Calculated properties

r2SCAN meta-GGA predicts that NpP<sub>2</sub>IO<sub>8</sub> (#2) has a calculated band-gap energy of 0.00 eV. r2SCAN+rVV10 predicts that GaTl<sub>4</sub>Br<sub>5</sub> (#139) has a Br 4p electron count per atom (filled states) of 5.3 and a barycentre of the filled part of the Br 4p band referenced to the valence band edge E<sub>v</sub> of -2.32 eV. r2SCAN meta-GGA predicts that Sc4MgIr5 (P4/mmm) has a compression modulus of 175 GPa. r2SCAN meta-GGA gives Ba<sub>2</sub>Si<sub>2</sub>O<sub>5</sub>(OH)<sub>2</sub>·H<sub>2</sub>O (#43) a principal component of the electric field gradient at the barium site of 9.32 ×10²¹ V/m², an EFG asymmetry parameter η at the Ba site of 0.58, a magnitude of the Ba quadrupole coupling constant of 53.2 MHz, a position of the highest-frequency peak in the barium NQR spectrum of 28.1 MHz, a principal component of the electric field gradient at the silicon site of -3.80 ×10²¹ V/m² and an EFG asymmetry parameter η at the Si site of 0.59. r2SCAN+rVV10 gives beta-indium monoselenide a principal component of the electric field gradient at the indium site of -11.9 ×10²¹ V/m², an EFG asymmetry parameter η at the In site of 0.00, a magnitude of the In quadrupole coupling constant of 222 MHz, a position of the highest-frequency peak in the indium NQR spectrum of 37.0 MHz, a principal component of the electric field gradient at the selenium site of -6.84 ×10²¹ V/m² and an EFG asymmetry parameter η at the Se site of 0.00. r2SCAN meta-GGA predicts that Yb<sub>2</sub>C<sub>3</sub>N<sub>6</sub> (#167) has a formation energy relative to the convex hull of 0.0 meV atom⁻¹, a cohesion energy of 5.80 eV/atom, a theoretical density of 4.56 g/cm^3 and a formation energy E<sub>f</sub> calculated with spin–orbit coupling (SOC) of -0.763 eV/atom. r2SCAN meta-GGA predicts that IrYb (#221) has an elastic tensor component C<sub>11</sub> of 174 GPa, an elastic tensor component C<sub>12</sub> of 116 GPa and an elastic tensor component C<sub>44</sub> of 65.8 GPa. r2SCAN meta-GGA predicts that K3CrRh2Se6 (C2/m) has a Se 4p electron count per atom (filled states) of 4.7 and a barycentre of the filled part of the Se 4p band referenced to the valence band edge E<sub>v</sub> of -2.68 eV. r2SCAN+rVV10 gives the 193Ir Mössbauer resonance in IrCa<sub>6</sub>Sb<sub>2</sub> (#189) an isomeric shift of iridium referred to Ir metal of 1.55 mm/s. r2SCAN meta-GGA gives Ag9InGa2 (P4/mmm) a ρλ along the worst axis of 10.4 ×10⁻¹⁶ Ω m². r2SCAN shifted to the HSE06 gap gives Bi<sub>5</sub>O<sub>7</sub>(NO<sub>3</sub>) (pentabismuth heptaoxide nitrate) (#14) a refractive index at 589 nm at 33° to the c axis of 2.14, a n<sub>b</sub>(589 nm) of 2.19 and a principal refractive index at 589 nm (52° from a) of 2.20. r2SCAN+U gives CoSO4 (I-4) a calculated band-gap energy of 4.05 eV. r2SCAN meta-GGA gives Pd<sub>5</sub>Si<sub>3</sub> (#15) an unscreened intraband plasma energy of 3.74 eV, a lowest bare plasma energy over all polarisations of 3.05 eV, a position of the lowest plasmon resonance of 17.83 eV, a quasi-static Q<sub>LSPR</sub> (−ε<sub>1</sub>/ε<sub>2</sub>) at 633 nm of 0.16, a solar-weighted absorptance of an optically thick sample of 42 % and a luminous transmittance of a 10 nm thick film of 28 %. r2SCAN meta-GGA gives GaZnNaF<sub>6</sub> (#163) a basal-plane hole effective mass of 17 m₀. r2SCAN+rVV10 gives OsY<sub>6</sub>SrBr<sub>12</sub> (#148) a ⟨V<sub>Bader</sub>⟩(Sr) of 19.2 Å³, a ⟨V<sub>Bader</sub>⟩(Y) of 16.2 Å³, a ⟨V<sub>Bader</sub>⟩(Os) of 37.8 Å³ and a ⟨V<sub>Bader</sub>⟩(Br) of 39.6 Å³. r2SCAN+rVV10 predicts that ZrScCa<sub>2</sub>Sb<sub>4</sub> (#10) has a small-sphere absorption in water over the 400–700 nm range of 17 μm²/μm³ and a small-sphere absorption in water over the 700–1350 nm range of 7.6 μm²/μm³.